Calculated properties

Compound  Symmetry  Case  Theory  Remark  Result
(110)-oriented tetragonal Ta$_4$MoCr surface  P4/mmm  film thickness 6.7 Å  DFT (PBEsol)  -  γ$_{surf}$ 2.9 J/m²
(100)-oriented monoclinic TaAu$_5$ surface  C2/m  film thickness 6.0 Å  HISS  -  calculated bandgap energy 0.0 eV
TiIrZnGa  F-43m  Sn substituting for Ga, 1 in 8  DFT (PBEsol)  -  ΔE$_{sub}$ 1.1 eV
(101)-oriented tetragonal Ta$_5$W$_4$Zn surface  P4/mmm  film thickness 12.7 Å  HISS  doubtful: it includes the strain energy of another functional's geometry  γ$_{surf}$ 3.6 J/m²
trigonal Ti$_{10}$Ga$_6$C  P$\bar{3}$1m  -  AM05  -  density of states within about 0.4 eV of the Fermi energy 0.928 states/eV per atom
orthorhombic ordered CuIn$_{0.5}$Al$_{0.5}$O$_2$  Pmma  neutral interstitial In, 32-atom cell, μ$_i$ = μ$_i$(pure element)  DFT (PBEsol)  -  formation energy E$_f$ 3.3 eV
lithium silver indium chloride (Li2AgInCl6)  No. 146  Pb replacing In, 1/4 substitution  vdW-DF2  -  cell spin magnetic moment 0.943 Bohr magnetons; largest single-site spin moment (m$_{max}$) 0.099 Bohr magnetons
MgAg5Zn  P4/mmm  neutral Mg interstitial, 28-atom cell  DFT (r2SCAN)  -  largest host-atom relaxation distance 0.139 Å
copper mercury tin telluride (Cu2HgSnTe4)  No. 121  Pb replacing Sn, 1/4 substitution  optPBE-vdW  -  calculated ε(lowest unoccupied) − ε(highest occupied) 0.000 eV
Fe2AlB2  P4/mbm  Cd substituting for Al, 1 in 6  DFT (PBEsol)  -  density of states within about 0.4 eV of the Fermi energy 0.454 states/eV per atom; spin polarization near the Fermi level -10.54 %; cell spin magnetic moment 14.95 Bohr magnetons; largest single-site spin moment (m$_{max}$) 1.279 Bohr magnetons
rhombohedral Ca$_2$Pt$_3$Cu  R$\bar{3}$m  -  DFT (PBEsol)  -  single-crystal elastic constant C33 214.2 GPa; single-crystal elastic constant C44 43.75 GPa; Poisson's ratio (Hill) 0.309; longitudinal acoustic velocity (polycrystalline average) 4.288 km/s; v$_t$ (polycrystal) 2.254 km/s; Debye temperature (elastic) 288.1 K
tetragonal La$_2$Pt$_3$Ga$_4$Al  P$\bar{4}$m2  Ba substitutional on La, 1 out of 8  r²SCAN+SOC  doubtful: it includes the strain energy of another functional's geometry  ΔE$_{sub}$ 1.3 eV
orthorhombic TiIrGe  Pnma  neutral Ti on the Ge site, 24-atom cell, μ$_i$ = μ$_i$(pure element)  hybrid DFT (HSE06)  doubtful: it includes the strain energy of another functional's geometry  formation energy E$_f$ 0.9 eV
(10$\bar{1}$0)-oriented rhombohedral SrMgSe$_2$ surface  R$\bar{3}$m  film thickness 9.5 Å  hybrid DFT (HSE06)  -  ⟨d$_{NN}$⟩ 2.692 Å; separation of the film's two opposite outermost atomic planes 10.41 Å; closest atom–atom distance 2.451 Å
(001)-oriented cubic Co$_4$InO$_8$ surface  F$\bar{4}$3m  film thickness 4.1 Å  hybrid DFT (HSE06)  doubtful: it includes the strain energy of another functional's geometry  γ$_{surf}$ 0.6 J/m²
(100)-oriented tetragonal Sc$_4$AsSe$_3$ surface  I4/mmm  film thickness 5.4 Å  DFT (r2SCAN)  -  calculated bandgap energy 0.0 eV